Simulation summary

formula, space group, system, functional, remark, result
solid Co(tmeda)(C4H14NSi2)2 (C4H14NSi2 has SMILES C[SiH](C)[N-][SiH](C)C), -, "molecular crystal, space group P21/c, 4 formula units per primitive cell", rev-vdW-DF2, this method missed its lab check on differences between like compounds; this functional's sublimation energies depend on the pseudopotentials, "ΔE_sub (static, no vibrations) 141.2 kJ mol⁻¹; molar enthalpy of sublimation at T = 298 K, taken as the electronic sublimation energy minus 2RT 136.3 kJ mol⁻¹; energy required to separate the crystal into isolated molecules frozen at their crystal geometry 145.1 kJ mol⁻¹; monomer relaxation energy E(optimized) − E(crystal geometry) -3.9 kJ mol⁻¹"
solid Mo2Cl10, -, "molecular crystal, space group P21/c, 4 formula units per primitive cell", rev-vdW-DF2, this method missed its lab check on differences between like compounds; melting and decomposition are ignored; the crystal's vibrations may need more k-points; the crystal's electronic state is unsure; this functional's sublimation energies depend on the pseudopotentials, log10(p_vap/Pa) at 25 °C -1.7; log10(p_vap/Pa) at 75 °C 0.7; log10(p_vap/Pa) at 125 °C 2.4; log10(p_vap/Pa) at 175 °C 3.8; T_sub(P_vap = 1 Torr) 389 K
ferroelectric orthorhombic HfO2, -, "tantalum-for-hafnium substitution, charge -2, spin 1/2, about C1 symmetry, nucleus: Hf with 7 O at 2.04 to 2.24 Å, 3.38 Å from the atom with the most spin", DD-PBE0 on HSE06 geometries, hardly checked against measurements for such a metal; this charge is never the stable one; the electron may be partly the host's own; the isotropic part lacks core polarization, isotropic hyperfine coupling constant of ¹⁷⁷Hf 27.4 MHz; ¹⁷⁷Hf anisotropic hyperfine parameter b (A∥ = a + 2b) -0.68 MHz
"Si(111), with one OH on each top Si atom", -, "reaction O-H* + InMe3 → O-InMe2* + CH4 (first ligand exchange), 1.15 nm² cell", r²SCAN+rVV10, "its k-points omit Γ, so the gap may be too wide", vacuum-aligned lowest empty level of the slab after reaction and purge of any gaseous product -3.17 eV
amorphous SiO2 surface with 4.1 fluorine atoms per square nanometer, -, "etch step (*O)2SiF2 + CHF3(g) → (*O)SiF3 + *OCHF2 (CHF3 breaking the Si-O back bond; once the site has reacted with 1 HF), at the Si that starts bonded to F at 1.56, F at 1.57, O at 1.60 and O at 1.60 Å, whose 1.60 Å bond breaks, 1.45 nm² cell", r²SCAN+rVV10, "not checked against measurements; one patch of a glass that a learned potential made; one site of one small amorphous model; the surface is metastable, as it has a lower form", reactant adsorption energy (negative if bound) -0.41 eV; product energy relative to the separated reactants -0.43 eV; reaction energy at the most favourable site found (product relative to separated reactants) -0.54 eV
rutile GeO2, -, vanadium-for-germanium substitution, HSE06, less sure for a partly filled d or f shell; the host's gap may be too narrow; this method missed its lab check, trap level Et − Ev (0/+1) 0.74 eV; trap depth Ec − Et (0/+1) 3.03 eV; trap level Et − Ev (-1/0) 2.69 eV; trap depth Ec − Et (-1/0) 1.09 eV
Si vacancy decorated with 4 H atoms near the interface of Si3N4 on Si(001), -, 3.8 Å into the Si from interface 1, HSE06, one site in one model; includes a wider rearrangement of the stack; not checked against measurements, "total binding energy with respect to 4 isolated H atoms (positive = stable), with the charge state held at +2 11.19 eV; Eb relative to 4 isolated H atoms (Eb > 0 if bound), EF at the valence band maximum of Si 11.65 eV"
polar Pca2_1 HfO2(001) slab between the (110) faces of two tungsten electrodes shorted together, -, "8 cation planes thick, bcc W strained to fit the film, abrupt single-domain model, polarization counted from cubic fluorite, with 1/2 O added and 1/2 H added for each outermost cation at its top interface, polarized away from the top interface", r²SCAN+rVV10, not checked against measurements, mid-film out-of-plane polarization as a fraction of the bulk value 104 %
interstitial germanium close to the interface of a HfO2/SiO2 bilayer on (001)-oriented Si0.75Ge0.25 biaxially strained to the Si lattice constant, -, "1.4 Å into the amorphous SiO2 from interface 4, the lower (001) face of Si0.75Ge0.25 against SiO2, bonded to 3 O at charge +2, bonded to 1 H + 1 O + 2 Si at charge 0", HSE06, one site in one model; the defect moves or rebonds away from this site; not converged with the cell's size; its depth differs with its charge; this method missed its lab check, "disproportionation energy U_eff for 2 D^q → D^(q+1) + D^(q−1), q = +1 -2.07 eV"
clean Ir(111), -, "Cl atom (bonded to W; Cl-W 2.31 Å) of intact adsorbed WCl6, coverage 0.98 per nm²", PBEsol ΔSCF on r²SCAN+rVV10 geometries, "not checked against measurements; at best metastable, as a reacted form is lower", ΔBE(Cl 2p3/2) vs. Cl bonded to W in WCl6(g) (adsorbate-free surface work function Φ added) -2.07 eV
gaseous BFI2, -, name: fluorodiiodoborane, binary-encounter-Bethe (BEB) theory on G0W0 levels//ωB97X-D3(BJ), not checked against measurements, electron-impact TICS at 10 eV 0.0180 Å²; electron-impact TICS at 12 eV 1.09 Å²; electron-impact TICS at 15 eV 3.34 Å²; electron-impact TICS at 20 eV 6.46 Å²; electron-impact TICS at 30 eV 10.4 Å²; electron-impact TICS at 50 eV 12.9 Å²
amorphous In-Ga-Zn oxide (In:Ga:Zn = 1:1:2), -, "Zn atom (bonded to 4 O; 3.95 Å from the defect) at interstitial H (charge +1; as a hydroxyl; nearest metals Ga at 2.4 Å, Zn at 2.5 Å, Ga at 2.7 Å, Zn at 2.8 Å and In at 2.9 Å)", LAK on r²SCAN geometries, such values missed their lab check; a learned potential made the glass, ⁶⁷Zn C_Q 24.9 MHz
NTa2, "P-3m1, #164", "free-standing 1.15 nm diameter [2-1-10] nanowire, 24 atoms per repeat, as Ta16N8, 300 K, current along the wire", r²SCAN, "not checked against measurements; magnetic here, unlike the bulk, perhaps spuriously", ballistic Landauer conductance 4.78 G₀; area-normalized ballistic conductance 0.355 ×10¹⁵ S/m²; area-normalized ballistic conductance relative to bulk 0.505; electrical conductivity normalized to the bulk value for the same constant relaxation time 0.248; majority-spin ballistic conductance fraction G_maj/(G_maj + G_min) 52 %
"SnCl4 + SiCl3 → SnCl3 + SiCl4 (abstraction, gas phase)", -, -, transition-state theory with Eckart tunneling on ωB97M-V//ωB97X-D3(BJ), -, base-10 logarithm of the limiting high-pressure rate constant k∞ in cm³ molecule⁻¹ s⁻¹ at 100 °C -15.5; base-10 logarithm of the limiting high-pressure rate constant k∞ in cm³ molecule⁻¹ s⁻¹ at 200 °C -15.2; base-10 logarithm of the limiting high-pressure rate constant k∞ in cm³ molecule⁻¹ s⁻¹ at 300 °C -14.9; base-10 logarithm of the limiting high-pressure rate constant k∞ in cm³ molecule⁻¹ s⁻¹ at 400 °C -14.8
slab of Si0.5Ge0.5(100)-(2×1) with one Cl at each end of every surface dimer, -, "one impact of a neutral 15 eV Ar atom, incident along the normal, aimed at a point 0.1 Å from the highest atom, which is Cl, on a line that passes 0.10 Å from Cl 2.0 Å above the top and 0.75 Å from Ge at the top, slab at 0 K, at the moment of the greatest force on the projectile", r²SCAN molecular dynamics, "one trajectory, not a mean", force F exerted on the projectile 22.8 eV/Å; projectile distance to the closest chlorine atom 1.75 Å; vertical distance of the projectile below the host's top atom (negative above it) -3.56 Å; E_kin of the projectile 3.62 eV
•Si≡O3 center with Br added close to the SiO2/4H-SiC{0001} interface, -, "4.6 Å into the amorphous SiO2 from interface 1, the Si face, (0001), of 4H-SiC against SiO2", r²SCAN, "one site in one model; the site was built around H, so may be tight; a lower structure may be missing; not checked against measurements", "binding energy with respect to atomic Br (positive = exothermic binding), q = 0 → 0 3.97 eV; Br binding energy EB w.r.t. the free atom in the p-type limit (EF at the VBM of 4H-SiC, positive means bound) 2.47 eV; E_bind(Br) (isolated-atom reference, exothermic positive, EF at midgap of 4H-SiC) 3.77 eV; Br binding energy relative to the gas-phase atom (positive when bound, electron chemical potential at the 4H-SiC CBM) 3.97 eV"
clean Mo(110), -, "band of the C-C stretch of CH3 bonded to C (one mode per cell) at the reacting site before the step Et* → CH2=CH2* + H* (earlier: Et is adsorbed alone), 1.1 nm² cell", rev-vdW-DF2, -, average length of the stretching bonds 1.522 Å
amorphous In-Ga-Zn oxide (In:Ga:Zn = 5:1:6), -, "O atom (bonded to 1 In and 2 Zn at 1.92 to 2.06 Å), defect-free, quenched sample 5", r²SCAN, such values missed their lab check; a learned potential made the glass, ¹⁷O quadrupole coupling C_Q (eQV_zz/h) 4.82 MHz; η (EFG) 0.45
CF2O(ads) on Rh(100), -, -, r²SCAN+rVV10//rev-vdW-DF2, "the same calculation in rev-vdW-DF2 missed its lab check on binding energies; some starts fell apart, so it may be short-lived", "harmonic ΔG_ads at 200 °C, 10 Pa 0.17 eV; harmonic ΔG_ads at 300 °C, 10 Pa 0.43 eV; harmonic ΔG_ads at 400 °C, 10 Pa 0.69 eV"
Ir48Ta12N40 in amorphous form, -, melt-quenched, PBEsol, "some light atoms bonded to each other; its elements have begun to separate, so it may depend on the cell's size; not fully relaxed; a learned potential made the glass", min. Ta–Ta NN distance 2.99 Å; smallest distance between tantalum and nitrogen atoms 1.86 Å; smallest distance between tantalum and iridium atoms 2.57 Å; min. N–N NN distance 1.11 Å; smallest distance between nitrogen and iridium atoms 1.78 Å; min. Ir–Ir NN distance 2.47 Å
amorphous oxide with a metal composition of In:Ga:Zn = 3:2:1, -, "O atom (bonded to 3 In and 1 Zn; 2.50 Å from the defect) at an O vacancy holding one H (charge +1; as H on metal; the missing O was bonded to 4 In; nearest metals In at 2.0 Å, In at 2.2 Å, In at 2.2 Å, In at 2.3 Å and Ga at 3.3 Å)", r²SCAN, such values missed their lab check; a learned potential made the glass, ¹⁷O quadrupole coupling C_Q (eQV_zz/h) 4.07 MHz; η (EFG) 0.65
3C-CSi, "F-43m, #216", "iron-for-silicon substitution, 3C polytype, charge 0, spin 2, about C3v symmetry, nucleus: Si with 4 C at 1.88 to 1.90 Å, 3.09 Å from the atom with the most spin, mean of 3 alike", HSE06, may be spin-contaminated, local spin population from Voronoi analysis 0.014 electrons; atomic s spin population ρs (PAW sphere) 0.004 electrons; l = 1 component of the spin population in the atom's PAW sphere 0.008 electrons; d contribution to the site's PAW-sphere spin magnetisation -0.002 electrons
reactant complex of the gas-phase ligand exchange TiHCpCl2 + BH3 → TiH2CpCl + BH2Cl, -, singlet, PW6B95-D3(BJ)//ωB97X-D3(BJ), not checked against measurements, 298 K enthalpy referenced to the isolated reactants -170.3 kJ mol⁻¹
"Te-doped AlN (P63mc, 2.78% of N sites substituted, 1.3×10²¹ cm⁻³)", -, "periodic array of neutral dopants, at the undoped r2SCAN lattice, site symmetry m, no spin-orbit coupling", HSE06 on r²SCAN geometries, not checked against measurements; the valence band edge is ill-defined, "doping-induced valence-band-edge shift ΔEv for the lowest split component (minority spin) -0.248 eV; minority-spin spectral weight of the lowest level of the split valence band edge 66 %; ΔE on doping, 2nd-lowest split VBM level (minority spin) 0.585 eV; minority-spin spectral weight of the second-lowest VBM sublevel 29 %"